Computed values

According to revPBE, Pd3PtSe4S4 (P-1) (remark: doubtful: it includes the strain energy of another functional's geometry) has an energy of mixing from PdSeS and PtSeS in the P21/c structure of -0.216 meV/atom.